HSE06-D3(BJ)//r2SCAN+rVV10 gives the reaction O-H* + SiH3Cl → O-SiH3* + HCl (first ligand exchange) on amorphous SiO2 with 4.1 × 10¹⁴ OH groups/cm² (1.45 nm² surface cell) (remark: not checked against measurements; one patch of a glass that a learned potential made) a ΔE_ads of the pre-reaction complex (negative when bound) of -0.64 eV, a ΔE_rxn (separated reactants → separated products) of -0.13 eV, an E_rxn at the preferred site among those considered (non-interacting reactants to non-interacting products) of -0.25 eV, an energy of the adsorbed products relative to the separated reactants, prior to desorption of -0.54 eV and a desorption energy of the gaseous byproduct of 0.41 eV.